First-principles data

Task: estimate the vdW-DF-C09 result for 1T-GeSe2 (fixed SnSe2 cell).
Answer: avg. Fermi velocity vF 3.988 10⁵ m/s

Task: estimate the GGA-PBE result for tetragonal TaTiRu2 (space group P4/mmm) (+3% [110]/[001] shear strain).
Answer: avg. Fermi velocity vF 3.279 10⁵ m/s, strain energy Es 3.896 meV/atom and stress in shear 2.731 GPa

Q: What does optB86b-vdW give for NaGaSeTe (space group P4mm)?
A: The avg. Fermi velocity vF is 7.113 10⁵ m/s.

Q: What does MS2 give for δ-TaN?
A: The avg. Fermi velocity vF is 10.12 10⁵ m/s.

Task: estimate the GGA-PBEsol result for Ti2Ag (space group I4/mmm) (on the lattice of Zr2Ag).
Answer: avg. Fermi velocity vF 3.157 10⁵ m/s

Task: estimate the BLYP result for L12 AuCu3 (space group Pm-3m) ((001) biaxial strain, ε = -1.6%) (remark: doubtful).
Answer: avg. Fermi velocity vF 8.832 10⁵ m/s

Task: estimate the AM05 result for monoclinic InBSb2 (space group Cm) (remark: doubtful).
Answer: avg. Fermi velocity vF 6.996 10⁵ m/s

Task: estimate the GGA-PBE result for AuAgIn (space group R3m) (remark: doubtful).
Answer: avg. Fermi velocity vF 9.602 10⁵ m/s